Ti₄C₂SbS in P6̄m2 by r2SCAN → V_zz at the S nucleus 1.93 ×10²¹ V/m², EFG asymmetry parameter η at the S site 0.00, size of the S NMR quadrupolar coupling C_Q 3.23 MHz, highest nuclear quadrupole resonance frequency of sulfur 1.62 MHz
2H-MoSe₂ by r2SCAN+rVV10 → V_zz at the Mo nucleus -7.15 ×10²¹ V/m², EFG asymmetry parameter η at the Mo site 0.00, size of the Mo NMR quadrupolar coupling C_Q 3.80 MHz, highest nuclear quadrupole resonance frequency of molybdenum 1.14 MHz, V_zz at the Se nucleus -10.5 ×10²¹ V/m², EFG asymmetry parameter η at the Se site 0.00
Y5RhPd2 in Pbam by r2SCAN → V_zz at the Rh nucleus -11.0 ×10²¹ V/m², EFG asymmetry parameter η at the Rh site 0.15, V_zz at the Pd nucleus -2.62 ×10²¹ V/m², EFG asymmetry parameter η at the Pd site 0.07, size of the Pd NMR quadrupolar coupling C_Q 41.8 MHz, highest nuclear quadrupole resonance frequency of palladium 12.5 MHz
V₂NiIr₉ in P4/mmm by r2SCAN → V_zz at the V nucleus 0.10 ×10²¹ V/m², EFG asymmetry parameter η at the V site 0.07, size of the V NMR quadrupolar coupling C_Q 0.129 MHz, highest nuclear quadrupole resonance frequency of vanadium 0.028 MHz, V_zz at the Ni nucleus -1.94 ×10²¹ V/m², EFG asymmetry parameter η at the Ni site 0.04
ordered ZnIn₀.₅Ga₁.₅ in C2/m by r2SCAN → V_zz at the In nucleus -12.1 ×10²¹ V/m², EFG asymmetry parameter η at the In site 0.61, size of the In NMR quadrupolar coupling C_Q 226 MHz, highest nuclear quadrupole resonance frequency of indium 36.5 MHz
LiBa₂GaS₄ in P2₁/m by r2SCAN+rVV10 → V_zz at the Li nucleus -0.112 ×10²¹ V/m², EFG asymmetry parameter η at the Li site 0.02, size of the Li NMR quadrupolar coupling C_Q 0.108 MHz, highest nuclear quadrupole resonance frequency of lithium 0.054 MHz, V_zz at the Ga nucleus 1.26 ×10²¹ V/m², EFG asymmetry parameter η at the Ga site 0.59
CoMnCrO₄ in P4₁22 by r2SCAN+U → V_zz at the Co nucleus -1.76 ×10²¹ V/m², EFG asymmetry parameter η at the Co site 0.52, size of the Co NMR quadrupolar coupling C_Q 17.9 MHz, highest nuclear quadrupole resonance frequency of cobalt 3.72 MHz, V_zz at the Mn nucleus -5.25 ×10²¹ V/m², EFG asymmetry parameter η at the Mn site 0.37
Sr₃Au₆Ge₂Si in P3̄m1 by r2SCAN → V_zz at the Ge nucleus -8.29 ×10²¹ V/m², EFG asymmetry parameter η at the Ge site 0.00, size of the Ge NMR quadrupolar coupling C_Q 39.3 MHz, highest nuclear quadrupole resonance frequency of germanium 6.54 MHz, V_zz at the Si nucleus 1.93 ×10²¹ V/m², EFG asymmetry parameter η at the Si site 0.00
Ca2RhPdZn in Imm2 by r2SCAN → V_zz at the Ca nucleus -2.51 ×10²¹ V/m², EFG asymmetry parameter η at the Ca site 0.79, size of the Ca NMR quadrupolar coupling C_Q 2.47 MHz, highest nuclear quadrupole resonance frequency of calcium 0.494 MHz, V_zz at the Rh nucleus -10.7 ×10²¹ V/m², EFG asymmetry parameter η at the Rh site 0.55
La5SbSe4 in Immm by r2SCAN+rVV10 → V_zz at the Sb nucleus -1.63 ×10²¹ V/m², EFG asymmetry parameter η at the Sb site 0.72, size of the Sb NMR quadrupolar coupling C_Q 21.4 MHz, highest nuclear quadrupole resonance frequency of antimony 5.94 MHz
GeOSe in C2 by r2SCAN+rVV10 → V_zz at the Ge nucleus -4.30 ×10²¹ V/m², EFG asymmetry parameter η at the Ge site 0.10, size of the Ge NMR quadrupolar coupling C_Q 20.4 MHz, highest nuclear quadrupole resonance frequency of germanium 3.39 MHz, V_zz at the O nucleus 11.8 ×10²¹ V/m², EFG asymmetry parameter η at the O site 0.47
Lu₃Os₄Si₁₃ in Pm3̄n by r2SCAN → V_zz at the Lu nucleus 28.0 ×10²¹ V/m², EFG asymmetry parameter η at the Lu site 0.00, size of the Lu NMR quadrupolar coupling C_Q 2364 MHz, highest nuclear quadrupole resonance frequency of lutetium 507 MHz